Simulation summary

Within r2SCAN+rVV10, the etch step (*NH)2(*O)SiF + HF(g) → (*NH)2SiF2 + *OH (HF breaking the Si-O back bond; NH in place of two of the site's O neighbours) on α-cristobalite SiO2(101) with 4.9 single silanols per nm² (1.63 nm² cell) is found to have a length of the new Si-F bond in the product of 1.59 Å and a length of the new O-H bond in the product of 0.97 Å. The etch step (*Si)2(*SiF)SiF + F2(g) → (*Si)(*SiF)SiF2 + *SiF (F2 breaking the Si-Si back bond) on Si(100)-(2×1), with one F on each dimer atom (1.18 nm² cell) was studied in r2SCAN+rVV10, where its length of the new Si-F bond in the product (shorter of two) equals 1.58 Å and its length of the new Si-F bond in the product (longer of two) equals 1.63 Å. Within r2SCAN+rVV10, the etch step (*N)2(*NH)Si(OH) + HF(g) + NH3(g) → (*N)(*NH)SiF(OH) + *NH + NH3(g) (HF breaking the Si-N back bond (to *N), with NH3 as the proton's relay) on OH/NH-terminated β-Si3N4(0001) (6.0 OH/nm², 6.0 NH/nm²) (1.50 nm² cell) (remark: the surface is metastable, as it has a lower form) is found to have a length of the new Si-F bond in the product of 1.62 Å and a length of the new N-H bond in the product of 1.02 Å.